First-principles data

| crystal | symmetry | case | functional | result | observed |
|---|---|---|---|---|---|
| hexagonal InGaO₃ | P6₃/mmc | - | r2SCAN+rVV10 with independent particles and HSE06's gap | electronic permittivity by independent particles 3.76; Abbe number 30.8; spread of the onset of absorption between polarisations 0.58 eV; absorption coefficient at 589 nm 0.00 per μm | - |
| CdIn2S4 | P-3m1 | - | r2SCAN with independent particles and r2SCAN's gap | electronic permittivity by independent particles 6.24; spread of the onset of absorption between polarisations 0.52 eV | CdIn2S4 (Fd-3m): electronic permittivity 6.5 |
| Ba2ZnN2 | I4/mmm | - | r2SCAN+rVV10 with independent particles and HSE06's gap | electronic permittivity by independent particles 6.25; spread of the onset of absorption between polarisations 0.59 eV; limiting solar efficiency of a film 500 nm thick 24.6 %; absorption coefficient at 589 nm 7.97 per μm | - |
| antimony sulfoiodide | P3m1 | gap: own, wavelength: 589, thickness: 500 | r2SCAN+D4 with independent particles and r2SCAN+D4's gap | electronic permittivity by independent particles 11.30 | SbSI (phase not stated): electronic permittivity 10 (along c, 295 K) |
| LiCaAlN₂ | P3m1 | - | an independent-particle absorption spectrum (r2SCAN, shifted to HSE06's gap) | electronic permittivity by independent particles 4.74; long-wave birefringence by independent particles 0.058; long-wave refractive index by independent particles 2.18; Abbe number 20.7; spread of the onset of absorption between polarisations 0.61 eV; computed height of the onset of absorption above the band gap 0.30 eV | - |
| BeSn₄O₂(BO₃)₂ | P-4 | - | r2SCAN with independent particles and HSE06's gap | electronic permittivity by independent particles 4.66; spread of the onset of absorption between polarisations 0.65 eV; limiting solar efficiency of a film 500 nm thick 19.2 %; absorption coefficient at 589 nm 0.00 per μm | - |
| Na₂LiInP₂ | Ibam | - | r2SCAN+rVV10 with independent particles and r2SCAN+rVV10's gap | electronic permittivity by independent particles 7.90; spread of the onset of absorption between polarisations 0.31 eV | - |
| Hg6TaTe4F9 | P3m1 | - | r2SCAN with independent particles and HSE06's gap | electronic permittivity by independent particles 5.15; Abbe number 6.8; spread of the onset of absorption between polarisations 0.01 eV; limiting solar efficiency of a film 500 nm thick 5.2 %; absorption coefficient at 589 nm 0.00 per μm | - |
| In₃Ta₃O₆(BO₃)₂ | P-62m | - | r2SCAN+rVV10 with independent particles and HSE06's gap | electronic permittivity by independent particles 5.22; spread of the onset of absorption between polarisations 0.23 eV; limiting solar efficiency of a film 500 nm thick 4.4 %; absorption coefficient at 589 nm 0.00 per μm | - |
| Hg₃SiF₆ | C2/m | - | an independent-particle absorption spectrum (r2SCAN, shifted to HSE06's gap) | electronic permittivity by independent particles 4.15; computed height of the onset of absorption above the band gap 0.33 eV | - |
| YAgS₂ | I4₁md | - | r2SCAN with independent particles and HSE06's gap | electronic permittivity by independent particles 6.49; spread of the onset of absorption between polarisations 0.31 eV; limiting solar efficiency of a film 500 nm thick 1.3 %; absorption coefficient at 589 nm 0.00 per μm | - |
| bismuth selenobromide | Pnma | - | r2SCAN+rVV10 with independent particles and r2SCAN+rVV10's gap | electronic permittivity by independent particles 8.25; spread of the onset of absorption between polarisations 0.27 eV | - |